Simulation summary

Calculations on the N_O defect in melt-quenched amorphous InGaZnO$_4$ (quench rate: 3 K/ps) (on O site, pre-defect bond distances to Zn/In/In = 1.99/2.03/2.05 Å) with HSE06 (remark: a learned potential made the glass; not checked against measurements, and a related check on crystals missed; the RPA puts such levels lower in energy; one site in one model) yield a (+/-) charge transition level below the CBM of 0.98 eV.